Computed values

Crystal; Case; Theory; Average QTAIM atomic charge of Si [e]; Average QTAIM atomic charge of Hf [e]; Average QTAIM atomic charge of Zr [e]; Average QTAIM atomic charge of O [e]
Si-substituted Pca2₁ Hf0.5Zr0.5O2, 6.25% of cation sites; epitaxially strained to the (111) plane of the polar phase at -2% biaxial strain, in its own lowest-energy orientation, single Hf15Zr15Si2O64 SQS; r²SCAN+rVV10; 3.31; 2.72; 2.69; -1.37